Crystal & System & Method & Remark & Electron-impact ionization rate coefficient (Maxwellian electrons, kT = 2 eV) [m³/s] & Electron-impact ionization rate coefficient (Maxwellian electrons, kT = 3 eV) [m³/s] & Electron-impact ionization rate coefficient (Maxwellian electrons, kT = 5 eV) [m³/s] & Electron-impact ionization rate coefficient (Maxwellian electrons, kT = 10 eV) [m³/s] \\
\hline
gaseous Mo(cod) & name: (1,5-cyclooctadiene)molybdenum & binary-encounter-Bethe (BEB) theory on G0W0 levels//ωB97X-D3(BJ) & not checked against measurements & 2.9e-15 & 1.5e-14 & 6.8e-14 & 2.7e-13 \\